Computed values

monoclinic HfO2(001) after fluorination, with 7.6 F atoms/nm² in bridge sites, surface Hf atom (bonded to 4 O and 2 F, and to F of the adsorbate; 0.9 Å below the adsorbate-free surface's top heavy atom) beside reacted HF (split into F (on Hf) and H (on O)), coverage 0.95 per nm² by r²SCAN+rVV10 (remark: one of several forms of this termination; the surface is metastable, as it has a lower form; other products may be lower) → shortest bond length Hf-O 2.04 Å, longest bond length Hf-O 2.32 Å, shortest bond length Hf-F 2.09 Å, longest bond length Hf-F 2.11 Å, bond length Hf-F (to the adsorbate) 1.92 Å